Compound	Case	Method	Remark	Result
adsorbate-free Ni(111) surface	ordered monolayer of the sulfonic acid C12H26O3S (R-SO3H → RSO3* + ½ H2, R = dodecyl)	BEEF-vdW on rev-vdW-DF2 geometries	this kind of calculation missed its lab check	packing density with the lowest energy per molecule (out of 3.21, 3.85 and 4.81) 4.81 molecules/nm²
AlN	Sb incorporated on the N sublattice, net spin 0 μB at charge +6 and 1 μB at charge +5	HISS	one charge is never the lowest (negative U); an unsure charge correction; such values missed their lab check	vertical emission energy if radiative (electron capture at charge +6) 4.04 eV; vertical photoionization energy (electron release from charge +5) 6.42 eV; vertical emission energy if radiative (hole capture at charge +5) 0.20 eV; vertical photoionization energy (hole release from charge +6) 2.58 eV